zinc blende indium(III) phosphide (F4̄3m, No. 216), phosphorus–phosphorus complex (P_In–P_In), charge -1, spin 1/2, about C1 symmetry, nucleus: In with 4 P at 2.54 to 2.66 Å, 4.39 Å from the atom with the most spin by HSE (remark: this charge is never the stable one) => ∫(ρ↑ − ρ↓) dV over the atom's Voronoi cell 0.035 electrons, s-orbital spin population in the atom's PAW sphere 0.010 electrons, local p-channel spin population (PAW-sphere projection) 0.009 electrons, atomic d spin population ρd (PAW sphere) 0.005 electrons
amorphous indium gallium zinc oxide with an atomic ratio of In:Ga:Zn = 2:3:1, O atom (of those within 4 Å) whose 1s level changes most at an O vacancy holding one H (charge +1) by LAK ΔSCF on r2SCAN geometries (remark: not checked against measurements; a learned potential made the glass; without the cell's charged background, about 0.2 eV higher per unit of positive charge; some sites include a lasting rearrangement of the glass) => O 1s core-level binding energy shift relative to the O average in the defect-free film, averaged over the 5 sites bonded to 1 In and 2 Ga 0.37 eV, ΔEB(O 1s) relative to the O average in the defect-free film (mean of the 4 sites coordinated to 1 In, 1 Ga and 1 Zn) -0.16 eV
cubic ordered Ga₀.₈₇₅Al₀.₁₂₅As (F4̄3m, No. 216), niobium at the aluminum position, an ordered alloy by r2SCAN with HSE06 band edges (remark: such peaks were too low in GaN) => photoluminescence peak energy for radiative recombination of a conduction-band electron with the defect in charge state +1 1.04 eV
hydrogen-passivated (2×1) reconstruction of the silicon (001) surface, outside the reaction site, reaction GeH3* + H* → GeH2* + H2(g) (elimination from an adsorbed fragment; the group's H leaves with the other site's H) at neighbouring atoms of two dimers in one row (Ge-GeH3 and Ge-H), 2.36 nm² cell by RPBE//r2SCAN+rVV10 (remark: not checked against measurements) => backward barrier, largest climb from a minimum to a saddle 1.37 eV